a-InZnO (In:Zn = 1:5), O atom (neighbours Zn at 1.96 Å (which has 4 O), Zn at 1.98 Å (4 O), Zn at 2.13 Å (4 O), In at 2.17 Å (5 O); 2.84 Å from the defect) at an O vacancy (charge 0; the missing O was bonded to 4 Zn; nearest metals Zn at 1.7 Å, Zn at 1.9 Å, Zn at 2.1 Å, Zn at 2.8 Å and Zn at 2.9 Å), spectrum broadened by 1 eV, photon energies calibrated using the experimental ZnO peak; r²SCAN with a full core hole (remark: such values missed their lab check; a learned potential made the glass; it may ionize in a larger cell); onset of the O K-edge absorption (where the cross-section reaches 0.25 Mb): 531.65 eV; centroid of the O K-edge absorption (over 528 to 548 eV): 538.34 eV; peak energy of the O K-edge absorption (1st of 5 peaks): 532.8 eV; peak energy of the O K-edge absorption (2nd of 5 peaks): 534.2 eV; peak energy of the O K-edge absorption (3rd of 5 peaks): 537.9 eV; peak energy of the O K-edge absorption (4th of 5 peaks): 543.0 eV
a-InGaO (In:Ga = 3:1), random O atom, without defects; r²SCAN with half a core hole (remark: such values missed their lab check; a learned potential made the glass); onset of the O K-edge absorption (where the cross-section reaches 0.25 Mb, with 1 eV broadening, calibrated to ZnO's measured peak, mean over 64 sites): 531.79 eV; onset of the O K-edge absorption (where the cross-section reaches 0.25 Mb, with 1 eV broadening, calibrated to ZnO's measured peak, lowest of 64 sites): 530.86 eV; onset of the O K-edge absorption (where the cross-section reaches 0.25 Mb, with 1 eV broadening, calibrated to ZnO's measured peak, highest of 64 sites): 532.90 eV; scatter (1σ) of the onset of the O K-edge absorption (over 64 sites): 0.46 eV; onset of the O K-edge absorption (where the cross-section reaches 0.25 Mb, with 1 eV broadening, calibrated to ZnO's measured peak, mean over the 12 sites where it's bonded to 2 In and 1 Ga): 531.71 eV; onset of the O K-edge absorption (where the cross-section reaches 0.25 Mb, with 1 eV broadening, calibrated to ZnO's measured peak, mean over the 6 sites where it's bonded to 2 In and 2 Ga): 532.22 eV
amorphous Ga-Zn oxide (Ga:Zn = 1:1), O atom (neighbours Ga at 1.83 Å (which has 4 O), Ga at 1.85 Å (4 O), Zn at 2.05 Å (4 O)), defect-free, quenched sample 3, 1 eV broadening, energy scale calibrated to ZnO's measured peak; LAK with a full core hole on r²SCAN geometries (remark: such values missed their lab check; a learned potential made the glass); onset of the O K-edge absorption (where the cross-section reaches 0.25 Mb): 532.63 eV; centroid of the O K-edge absorption (over 528 to 548 eV): 538.68 eV; peak energy of the O K-edge absorption (the only peak): 535.2 eV
a-InZnO (In:Zn = 1:3), O atom (neighbours Zn at 1.96 Å (which has 4 O), Zn at 2.01 Å (4 O), Zn at 2.12 Å (5 O), In at 2.13 Å (5 O)), non-defective cell, melt-quench realization 7, spectrum broadened by 1 eV, photon energies calibrated using the experimental ZnO peak; r²SCAN with half a core hole (remark: such values missed their lab check; a learned potential made the glass); onset of the O K-edge absorption (where the cross-section reaches 0.25 Mb): 531.54 eV; centroid of the O K-edge absorption (over 528 to 548 eV): 538.46 eV; peak energy of the O K-edge absorption (1st of 2 peaks): 535.8 eV; peak energy of the O K-edge absorption (2nd of 2 peaks): 543.8 eV